| compound | symmetry | case | method | remark | result |
|---|---|---|---|---|---|
| amorphous In-Zn oxide (In:Zn = 2:1) | - | O atom (bonded to 3 In and 1 Zn; 2.69 Å from the defect) at an O vacancy with one H 2.8 Å away (charge -1; as H on metal; the missing O was bonded to 3 In; the metals nearest to the vacant site are In at 1.4 Å, Zn at 2.0 Å, Zn at 2.4 Å, In at 2.5 Å and Zn at 3.2 Å) | DFT-r2SCAN | not checked against measurements; a learned potential made the glass; the structure isn't a minimum in HSE06; it may ionize in a larger cell; metals trap two of the electrons, and in HSE06 such forms are almost never as stable as charge +1; without the cell's charged background, about 0.2 eV higher per unit of positive charge; with the core hole its sign may differ | initial-state O 1s binding-energy shift (relative to its element's mean in the defect-free film) -0.10 eV; initial-state O 1s binding-energy shift (relative to the same atom without the defect) 0.19 eV |
| AlRh | Pm-3m | isolated 5.05 nm thick (110) slab, 24-atomic-layer film with current flowing along [001] at 300 K | DFT-r2SCAN | not checked against measurements | ballistic conductance per width (Fermi level shifted by -0.2 eV) 27.0 G₀/nm; ballistic conductance per width (Fermi level shifted by -0.1 eV) 29.0 G₀/nm; ballistic conductance per width (Fermi level shifted by +0.1 eV) 33.2 G₀/nm; ballistic conductance per width (Fermi level shifted by +0.2 eV) 38.3 G₀/nm |
| the reaction Si3H8* → SiH3SiH2* + SiH3* on Si-terminated tetragonal WSi2(112) precovered with 4.8 CH3 per nm² | - | 1.24 nm² cell | harmonic transition-state theory on r2SCAN+rVV10//rev-vdW-DF2 | the same calculation in rev-vdW-DF2 missed its lab check on clean surfaces' barriers; the barrier may be too high, as the path starts above the reactants' lowest state; the layer rearranges into a higher form than its reference, and a lower one may exist; DFT didn't follow the whole path | log10 of the forward rate constant in s⁻¹ (200 °C) -7.3; log10 of the forward rate constant in s⁻¹ (300 °C) -4.0; log10 of the forward rate constant in s⁻¹ (400 °C) -1.7; log10 of the reaction probability per collision from the gas (300 °C, if the layer doesn't block it) -18.0 |
| O-site F in amorphous In-Ga mixed oxide ([In]:[Ga] = 1:1) | - | O site originally coordinated by two Ga at 1.82 and 2.01 Å and two In at 2.16 and 2.20 Å | HSE06 (relaxed in HSE06) | a learned potential made the glass; not checked against measurements; one site in one model | Fermi level, counted upwards from the conduction band minimum, at which the ion takes two electrons and parts into a neutral O vacancy and a distant ion (charge +1) 0.45 eV |
| GaAs | F-43m | Au on Ga's site at the As core of the 30° Shockley partial, Burgers vector 1/6⟨112⟩, line along ⟨110⟩, glide plane (111), core structure: glide set, with its core atoms paired along the line, one defect per 16.0 Å of line | DFT-r2SCAN | this method missed its lab check in Si; includes the potential of a charged line, which depends on the cell | binding energy to the dislocation (positive if they attract, Fermi level 0.1 eV above the valence band) 1.24 eV; binding energy to the dislocation (positive if they attract, Fermi level 0.65 eV above the valence band) 0.99 eV |
| wurtzite CdS (P63mc) with Ga on 1.39% of the Cd sites (2.8×10²⁰ cm⁻³) | - | periodic array of neutral dopants, at the undoped r2SCAN+rVV10 lattice, no spin-orbit coupling | LAK on r2SCAN geometries | not checked against measurements | band velocity relative to the undoped band's (corrected for the array's band folding, at the Fermi surface) 0.99; spectral weight kept by the unfolded band (at the Fermi surface) 95 %; share of the band on Ga (at the Fermi surface) 2.9 %; share of the band on the replaced atom before doping (at the Fermi surface) 0.7 % |
| second intermediate of Si-Ge bond breaking in the aqueous etching of SiGe by HF (modeled with the Si(OH)3-Ge(SiH3)3 cluster) | - | 3 further explicit waters, etchant at 1 mol/L, associative path; at this point: with the bond broken and a new group on the center | ωB97M-V/SMD//B3LYP-D4 | - | intrinsic atomic orbital charge on the central Si 2.00 e; intrinsic atomic orbital charge on the leaving Ge -0.63 e; Si-F Wiberg bond order (new bond) 0.62 |
| zircon-type HfSiO4 | - | nickel incorporated on the hafnium sublattice, total spin moment of 3 μB in the -1 charge state and 2 μB in the -2 charge state | DFT-r2SCAN | - | mass-weighted displacement ΔQ between the charge states (-1/-2) 2.34 amu^½ Å; largest displacement of an atom between the charge states (-1/-2) 0.25 Å |
| zinc-blende ZnS(110), with one H2S for each top Zn, a third of them split into SH and H | - | Ti atom (in Cl3Ti; bonded to 3 Cl, and to S of the surface) of the adsorbed product of the step S-H* + TiCl4 → S-TiCl3* + HCl, coverage 0.82 per nm² | HSE06 ΔSCF on r2SCAN+rVV10 geometries | its lab check passed, but had no case like this; the surface is metastable, as it has a lower form; its calibration, in a metal, may not carry over; the product may have lower forms; less sure, as electrons probably drifted into a level that the hole pulls down; less sure for a transition metal in a compound | core-level Ti 2p3/2 binding energy (from the vacuum level of the adsorbate-free surface, calibrated to one measured line) 461.79 eV |
| HfO2 | Pca21 | F on O's site next to a vacancy of O, charge 0, spin 1/2, on the O site with 3 Hf at a mean 2.10 Å and the O site with 4 Hf at a mean 2.18 Å, about C1 symmetry | DD-PBE0 on HSE06 geometries | the electron may be partly the host's own | net spin on all the F atoms 0.05 electrons; net spin on all the Hf atoms 0.69 electrons; net spin on all the O atoms 0.26 electrons |
| B on Si's site with added H near the interface of SiO2 on the polar faces of 4H-SiC | - | 3.7 Å into the 4H-SiC from interface 1, the Si face, (0001), of 4H-SiC against SiO2 | DFT-HSE06 | one site in one model; shallow levels aren't counted | stable charge across the gap of 4H-SiC 0.00 e |
| Σ = 9 (221)[1-10] symmetrical tilt boundary in fcc Ag | - | laterally clamped tension normal to the boundary at 0 K, bicrystal with 80 sites, least width 5.8 Å, boundary spacing 14 Å, 450 eV energy cutoff, clean bicrystal length as gauge length, tension counted positive | DFT-r2SCAN | - | normal stress (at 0% strain) -0.1 GPa; normal stress (at 3% strain) 3.4 GPa; normal stress (at 6% strain) 5.6 GPa; normal stress (at 9% strain) 7.5 GPa |
| WS2 | - | recoiling W atom, 2H polytype, bonded to 6 S, 150-atom cell at 0 K, at r2SCAN+rVV10's lattice, kicked along [-1 0.52 0.48 0.11], 36° from pointing at a bonded neighbour, on a line that passes 0.9 Å from the W atom 3.0 Å ahead, one trajectory after a recoil of 35.7 eV | HSE06 on r2SCAN geometries | not checked against measurements; run without spin, though a magnetic state lies lower | energy stored in the relaxed damage 9.10 eV |
| polar orthorhombic (Pca21) ZrO2 with Mg on 6.25% of the cation sites and compensating vacancies on 3.12% of the O sites | - | (111) film at 0% biaxial strain, one quasi-random Zr30Mg2O62 cell, uniform polarization reversal with the polar and spacer layers swapping roles | DFT-r2SCAN | the same calculation in r2SCAN+rVV10 missed its lab check; real films switch at far lower fields | intrinsic coercive field from the path's steepest slope (forward) 5.0 MV/cm; intrinsic coercive field from the path's steepest slope (backward) 2.2 MV/cm |
| In-Ga-O in the amorphous phase (In:Ga at. ratio 3:1) | - | O atom (bonded to 3 In; 3.83 Å from the defect) at an O vacancy holding one H (charge +1; as H on metal; the missing O was bonded to 3 In and 1 Ga; nearest metals In at 2.0 Å, In at 2.1 Å, Ga at 2.1 Å, In at 2.7 Å and Ga at 3.7 Å) | HSE06 on r2SCAN geometries | such values missed their lab check; a learned potential made the glass | quadrupole coupling C_Q of ¹⁷O 5.24 MHz |
| an extra Sb atom in organosilicate glass (SiCOH) with one methyl group to three Si | - | charge 0, mean over cells' lowest sites | r2SCAN+rVV10 on r2SCAN geometries | not checked against measurements; the glass is a bond-switching model | solution energy (against bulk Sb) 1.99 eV; solution energy (against a free Sb atom) -0.80 eV |